1. AlCuGeS<sub>4</sub> (I-4, tetragonal): TASK computed excess of the least direct gap over the band gap in TASK 0.24 eV
2. CaLiSb (Pnma, orthorhombic): TASK computed excess of the least direct gap over the band gap in TASK 0.00 eV
3. rhombohedral yttrium oxyfluoride: TASK computed excess of the least direct gap over the band gap in TASK 0.00 eV
4. SnCd<sub>2</sub>GeP<sub>4</sub> (I-4, tetragonal): TASK computed excess of the least direct gap over the band gap in TASK 0.00 eV
5. cubic sodium tungstate: TASK computed excess of the least direct gap over the band gap in TASK 0.01 eV
6. Ta<sub>2</sub>Ba<sub>2</sub>O<sub>7</sub> (Cmcm, orthorhombic): TASK computed excess of the least direct gap over the band gap in TASK 0.00 eV
7. Ga<sub>2</sub>CuLiS<sub>4</sub> (I-4, tetragonal): TASK computed excess of the least direct gap over the band gap in TASK 0.00 eV
8. LiGaSe<sub>2</sub> (lithium gallium selenide) (I-42d, tetragonal): TASK computed excess of the least direct gap over the band gap in TASK 0.00 eV
9. inverse spinel Zn2SnO4 (Imma): TASK computed excess of the least direct gap over the band gap in TASK 0.00 eV
10. Zn<sub>2</sub>CdMgS<sub>4</sub> (Pc, monoclinic): TASK computed excess of the least direct gap over the band gap in TASK 0.00 eV
11. Mg3Al2Se6 (R3): TASK computed excess of the least direct gap over the band gap in TASK 0.01 eV
12. Zn4BeS5 (I-4): TASK computed excess of the least direct gap over the band gap in TASK 0.00 eV
13. sulvanite-type copper vanadium telluride: TASK computed excess of the least direct gap over the band gap in TASK 0.28 eV
14. CuSbS<sub>3</sub> (R-3, rhombohedral): TASK computed excess of the least direct gap over the band gap in TASK 0.00 eV
15. Sr3ZnTa2O9 (P-3m1): TASK computed excess of the least direct gap over the band gap in TASK 0.30 eV
16. NbI<sub>2</sub>Br<sub>2</sub> (Immm, orthorhombic): TASK computed excess of the least direct gap over the band gap in TASK 0.02 eV